Calculated properties

| Compound | System | Method | Remark | Free-surface segregation energy from a substitutional site in bulk Ru (negative if bound) (solute at its most stable site on either fracture surface) [eV] |
|---|---|---|---|---|
| As impurity at the Σ7 (21-30)[0001] symmetric tilt grain boundary in hexagonal close-packed Ru | 1 solute atom per 0.61 nm² | r2SCAN meta-GGA | not checked against measurements; the host has moments that may be an artifact | -3.42 |